Crystal  Space group  System  Theory  Remark  Result
wurtzite GaN  P63mc  Co on Ga's site, charge -1, 3 unpaired electrons  DFT-r2SCAN  -  distance from Co to N (the 3 nearest N) 2.01 Å; stretching force constant between Co and N (the 3 nearest N) 5.8 eV/Å²; distance from Co to N (the 4th nearest N) 2.02 Å; stretching force constant between Co and N (the 4th nearest N) 5.4 eV/Å²
Mo(110), with half a layer of O in threefold hollows (2×1)  -  surface Mo atom (bonded to O and 10 Mo, and to N of the adsorbate; 1.1 Å below the adsorbate-free surface's top heavy atom) beside intact adsorbed imidazole, coverage 0.89 per nm²  PBEsol ΔSCF on r²SCAN+rVV10 geometries  its lab check passed, but had no case like this; at best metastable, as a reacted form is lower  core-level Mo 3d5/2 binding energy (from the Fermi level, calibrated to one measured line) 228.08 eV; core-level Mo 3d5/2 binding-energy shift (relative to the substrate's own line) 0.19 eV
[MoO₃(C₆H₄O₂)]²⁻(aq)  -  trigonal bipyramidal, singlet, ligand bound by 2 phenolic O; ligand, in any protonation state: catecholate  ωB97M-V/SMD//B3LYP-D4 with 12 explicit outer waters  -  total intrinsic atomic orbital charge on the outer waters -0.45 e
Ta(110) with a terrace Cl coverage of 3.3 nm⁻²  -  etch step *TaO + *Cl → TaOCl(g) (the Ta is an adatom, and takes Cl from the terrace), 1.23 nm² cell  rev-vdW-DF2//r²SCAN+rVV10  not checked against measurements; a higher saddle may lie on the way  activation barrier 0.33 eV; reverse barrier (from the adsorbed products) 0.07 eV